DFT results

At the rev-vdW-DF2 level, Ru(C6H6)(chd) adsorbed on Ru(10-15) (chd: 1,3-cyclohexadiene) (remark: some starts fell apart, so it may be short-lived) shows an internal Ru-H bond length of the adsorbate of 1.93 Å.